Simulation summary

[DFT (PBEsol)] RhNi₄ (I4/mmm), (110) face, 5.4 Å film: surface energy = 2.6 J/m^2